rhombohedral Mg₂ScBiO₆ (R3) by DFT (PBEsol) => lowest Γ-point phonon frequency excluding acoustic modes (imaginary reported as negative) 188.0 cm^-1, one-third of the trace of the high-frequency dielectric tensor 4.912, zero-frequency electronic refractive index (directional average) 2.216, optical anisotropy Δn (ne − no) -0.023
rhombohedral MgCoNi₃O₈ (R-3m) by DFT (r2SCAN) => lowest Γ-point phonon frequency excluding acoustic modes (imaginary reported as negative) 184.9 cm^-1
trigonal CoTeBr (P3m1) by DFT-LDA => lowest Γ-point phonon frequency excluding acoustic modes (imaginary reported as negative) 116.9 cm^-1
hexagonal ordered Hf₂In₀.₅Ga₀.₅N (P-6m2) by PET-OMat-S (machine-learned potential) => lowest Γ-point phonon frequency excluding acoustic modes (imaginary reported as negative) 51.20 cm^-1
monoclinic KSnH (P2₁/m) by DFT (PBEsol) => lowest Γ-point phonon frequency excluding acoustic modes (imaginary reported as negative) 72.56 cm^-1
hexagonal ordered Sc₂In₀.₅Ga₀.₅N (P-6m2) by DFT (PBEsol) => lowest Γ-point phonon frequency excluding acoustic modes (imaginary reported as negative) 71.58 cm^-1
WRuCo4 (F-43m) by PET-OMat-S (machine-learned potential) => lowest Γ-point phonon frequency excluding acoustic modes (imaginary reported as negative) 67.31 cm^-1
cubic Sr₆N₂BiP (Fm-3m) by PET-OMAD-S+D3(BJ) (machine-learned potential) => lowest Γ-point phonon frequency excluding acoustic modes (imaginary reported as negative) -53.58 cm^-1
cubic LiBa₄Nb₃O₁₂ (Im-3m) by SevenNet-0 (machine-learned potential) => lowest Γ-point phonon frequency excluding acoustic modes (imaginary reported as negative) -141.7 cm^-1
triclinic C₁₂H₁₄MnN₄O₁₄ (P-1), at p = 0.5 GPa by rVV10 => lowest Γ-point phonon frequency excluding acoustic modes (imaginary reported as negative) 58.69 cm^-1
BaCd4GeSi2 (P4/mmm) by DFT (PBEsol) => lowest Γ-point phonon frequency excluding acoustic modes (imaginary reported as negative) 42.57 cm^-1
monoclinic ordered Al₀.₅Ga₀.₅Te (Cm) by SevenNet-l3i5+D3(BJ) (machine-learned potential) => lowest Γ-point phonon frequency excluding acoustic modes (imaginary reported as negative) 34.77 cm^-1
BiPb2TaO6 (I4/m) by DFT (r2SCAN) => lowest Γ-point phonon frequency excluding acoustic modes (imaginary reported as negative) -128.0 cm^-1
tetragonal NbSe₂ (I4₁/a) by DFT (PBEsol) => lowest Γ-point phonon frequency excluding acoustic modes (imaginary reported as negative) 24.15 cm^-1
hexagonal SiN₂O₇ (P6₃/m) by MACE-MPA-0 (machine-learned potential) => lowest Γ-point phonon frequency excluding acoustic modes (imaginary reported as negative) -933.5 cm^-1
triclinic C₇H₆N₄Se₃ (P-1) by rVV10 => lowest Γ-point phonon frequency excluding acoustic modes (imaginary reported as negative) 23.03 cm^-1